compound & case & method & remark & ¹¹⁵In quadrupole coupling C_Q (eQV_zz/h) [MHz] & EFG asymmetry parameter η \\
\hline
underdense amorphous InGaZnO4 of density 5.53 g/cm³ & In atom (with a share of the trapped electrons; neighbours O at 2.19, 2.20 and 2.22 Å; nearest metal In at 2.98 Å; 2.71 Å from the defect) at interstitial H (charge -1; as a hydroxyl; nearest metals Zn at 2.5 Å, Ga at 2.6 Å, In at 2.7 Å, Zn at 2.8 Å and Ga at 3.0 Å) & HSE06 on r²SCAN geometries & such values missed their lab check, which had only other elements; a learned potential made the glass; the structure isn't a minimum in HSE06; metals trap two of the electrons, and in HSE06 such forms are almost never as stable as charge +1; includes a lasting rearrangement of the glass & -339 & 0.58 \\